First-principles data

Crystal, Space group, Method, Remark, Result, measured
NbSn8Ga15O32(12-1), "P1, triclinic", r²SCAN, perhaps lowered by a distortion, surface formation energy 0.70 J/m^2, -
Si2Se, "P2/c, monoclinic", HSE, -, calculated bandgap energy 0.86 eV, -
Ir2NiF9, "P321, trigonal", r²SCAN, -, K_0 43 GPa, -
BiLaBa2O6, "C2/m, monoclinic", HSE, -, calculated bandgap energy 3.65 eV, "optical gap 1.77 eV (monoclinic double perovskite, powder, diffuse reflectance)"
SnGa2MgN4, "Pc, monoclinic", HSE, -, calculated bandgap energy 2.58 eV, -
W4CuAgLa2O16, "P1, triclinic", HSE, -, calculated lowest direct bandgap 3.07 eV; calculated band gap with SOC 2.93 eV; density 7.23 g/cm³; formation energy ΔE_cp relative to the most competing phases 20 meV per atom, -
Bi2Sr2O2S3, "C2/m, monoclinic", a fit to the RPA's screening (on r²SCAN's bands), -, reciprocal screening length 1.23 Å⁻¹, -
V2SrO6(100), "Pnma, orthorhombic", r²SCAN, -, surface formation energy 0.60 J/m^2, -